DFT results

At the LDA level, HfO2 in the monoclinic P21/c phase (clamped to the polar phase's (111) plane at -1% biaxial strain, in its own lowest orientation) (remark: not checked against measurements; the monoclinic phase is strongly distorted) shows an energy relative to the polar o-phase (Pca2_1) film of 41.3 meV per formula unit.
According to r²SCAN, Ba-substituted m-phase ZrO2 (P21/c) with a Ba cation fraction of 3.12% and a compensating O-vacancy fraction of 1.56% (clamped to the polar phase's (001) plane at -3% biaxial strain, in its own lowest orientation, one quasi-random Zr31BaO63 cell) (remark: not checked against measurements) has an energy relative to the polar o-phase (Pca2_1) film of -26.9 meV per formula unit.
At the r²SCAN level, antipolar orthorhombic (Pbca) Hf0.5Zr0.5O2 doped with 3.12 cat.% Mg, charge-compensated by oxygen vacancies on 1.56% of the O sites (clamped to the polar phase's (001) plane at 0% biaxial strain, in its own lowest orientation, one quasi-random Zr16Hf15MgO63 cell) (remark: not checked against measurements) shows an energy relative to the polar o-phase (Pca2_1) film of -8.4 meV per formula unit.
According to GGA-PBEsol, polar o-HfO2 with 3.12% of the cations replaced by Sr and 1.56% of the O sites left vacant as compensation (clamped to the polar phase's (111) plane at +3% biaxial strain, in its own lowest orientation, one quasi-random Hf31SrO63 cell) (remark: not checked against measurements) has an energy relative to the polar o-phase (Pca2_1) film of 0.0 meV per formula unit.
At the HSE06 on r2SCAN+rVV10 geometries level, t-phase Hf0.5Zr0.5O2 (P42/nmc) with 6.25% Gd (cation-site basis) and 1.56% compensating O vacancies (O-site basis) (clamped to the polar phase's (111) plane at -2% biaxial strain, in its own lowest orientation, one quasi-random Hf15Zr15Gd2O63 cell) (remark: the same calculation in r2SCAN+rVV10 missed its lab check; the tetragonal cell is distorted, and is tetragonal only on average) shows an energy relative to the polar o-phase (Pca2_1) film of -11.3 meV per formula unit.
According to r2SCAN+rVV10, the P42/nmc tetragonal modification of ZrO2 (clamped to the polar phase's (111) plane at -2% biaxial strain, in its own lowest orientation) (remark: this method missed its lab check) has an energy relative to the polar o-phase (Pca2_1) film of 8.3 meV per formula unit.
According to HSE06 on r2SCAN+rVV10 geometries, the P42/nmc tetragonal modification of Hf0.5Zr0.5O2 (clamped to the polar phase's (111) plane at -3% biaxial strain, in its own lowest orientation, one quasi-random Hf16Zr16O64 cell) (remark: the same calculation in r2SCAN+rVV10 missed its lab check; the tetragonal cell is distorted, and is tetragonal only on average) has an energy relative to the polar o-phase (Pca2_1) film of -49.5 meV per formula unit.
According to HSE06 on r2SCAN+rVV10 geometries, t-phase Hf0.5Zr0.5O2 (P42/nmc) with 6.25% La (cation-site basis) and 1.56% compensating O vacancies (O-site basis) (clamped to the polar phase's (111) plane at +3% biaxial strain, in its own lowest orientation, one quasi-random Hf15Zr15La2O63 cell) (remark: the same calculation in r2SCAN+rVV10 missed its lab check; the tetragonal cell is distorted, and is tetragonal only on average) has an energy relative to the polar o-phase (Pca2_1) film of 8.1 meV per formula unit.
According to GGA-PBEsol, Ge-alloyed polar Pca2₁ ZrO2 with Ge on 6.25% of cation sites (clamped to the polar phase's (001) plane at -2% biaxial strain, in its own lowest orientation, one quasi-random Zr30Ge2O64 cell) (remark: not checked against measurements) has an energy relative to the polar o-phase (Pca2_1) film of -10.3 meV per formula unit.
At the HSE06 on r2SCAN+rVV10 geometries level, polar o-HfO2 with 6.25% of the cations replaced by Al and 1.56% of the O sites left vacant as compensation (clamped to the polar phase's (111) plane at +1% biaxial strain, in its own lowest orientation, one quasi-random Hf30Al2O63 cell) (remark: not checked against measurements) shows an energy relative to the polar o-phase (Pca2_1) film of 0.0 meV per formula unit.
At the HSE06 on r2SCAN+rVV10 geometries level, polar o-ZrO2 with 6.25% of the cations replaced by Sc and 1.56% of the O sites left vacant as compensation (clamped to the polar phase's (111) plane at -3% biaxial strain, in its own lowest orientation, one quasi-random Zr30Sc2O63 cell) (remark: not checked against measurements) shows an energy relative to the polar o-phase (Pca2_1) film of -1.6 meV per formula unit.
According to HSE06 on r2SCAN+rVV10 geometries, polar orthorhombic (Pca21) HfO2 with Ti on 6.25% of the cation sites (clamped to the polar phase's (111) plane at +2% biaxial strain, in its own lowest orientation, one quasi-random Hf30Ti2O64 cell) (remark: not checked against measurements) has an energy relative to the polar o-phase (Pca2_1) film of 0.0 meV per formula unit.